Crystal  Space group  System  Theory  Remark  Result  measured
MnGa$_3$ (111)  No. 136  outermost layer half a plane of Ga, subsurface Ga  DFT-r2SCAN  -  workfunction 4.18 eV  -
ordered In$_{0.875}$Al$_{0.125}$P  No. 216  antisite In on the Al sublattice, Δμ at the growth limit of lowest defect ΔH$_f$  r²SCAN+rVV10 with HSE06 band edges  Its formation energy is below zero at every Fermi level, so either the crystal takes up this defect in bulk, or a competing phase that would limit it isn't listed  E$_{form}$ (E$_F$ at midgap) -0.19 eV  -
type-II clathrate Ge  Fd-3m  Ga on Ge's site, site 96g at 0.07 0.07 0.37  r²SCAN with HSE06 band edges  -  transition level ε(-1/0) measured from the VBM 0.26 eV; transition level ε(-1/0) measured down from the CBM 1.16 eV  Ge (diamond, Fd-3m): defect level above the valence band = 0.011 eV (for Ga, acceptor)
Ca$_2$SnO$_4$  No. 74  Sn-site vacancy  r²SCAN with HSE06 band edges  further charges may be stable  transition level ε(-2/-1) measured from the VBM 1.77 eV; transition level ε(-2/-1) measured down from the CBM 1.96 eV; transition level ε(-3/-2) measured from the VBM 2.18 eV; transition level ε(-3/-2) measured down from the CBM 1.56 eV; transition level ε(-4/-3) measured from the VBM 2.67 eV; transition level ε(-4/-3) measured down from the CBM 1.07 eV  -